DFT results

Task: estimate the LAK result for GaAl4N5 (100) (I-4) (t_film = 13.9 Å).
Answer: ionization energy 5.9 eV